## amorphous In-Ga-Zn oxide (In:Ga:Zn = 5:1:3), O atom (bonded to 3 In and 1 Zn; 3.02 Å from the defect) at interstitial H (charge -1; as a hydroxyl; nearest metals Zn at 2.6 Å, In at 2.6 Å, Ga at 2.6 Å, Zn at 2.6 Å and Ga at 2.7 Å)
HSE06 on r²SCAN geometries results
remark: such values missed their lab check; a learned potential made the glass; it may ionize in a larger cell; metals trap two of the electrons, and in HSE06 such forms are almost never as stable as charge +1; includes a lasting rearrangement of the glass
quadrupole coupling C_Q of ¹⁷O: 2.22 MHz